First-principles data

With PBEsol at r2SCAN's lattice, we obtain for a C atom occupying an O lattice site (C_O) in HfO2 (Pca21, No. 29) (net charge +1, oxygen site of coordination number 4, defect symmetry C1) a bond length C-O (at the defect) of 1.440 Å.
With r2SCAN+rVV10, we obtain for a C atom (bonded to O and 2 C) of intact adsorbed hexafluoroacetylacetone (enol) on hydroxylated wurtzite ZnO(0001), with 5.6 bridging OH per nm² (coverage 0.92 per nm²) (remark: the slab has an unscreened polarization field; a bond of the surface opens) a bond length C-O of 1.32 Å, a shortest bond length C-C of 1.35 Å, a longest bond length C-C of 1.52 Å and a height above the adsorbate-free surface's top heavy atom of 1.4 Å.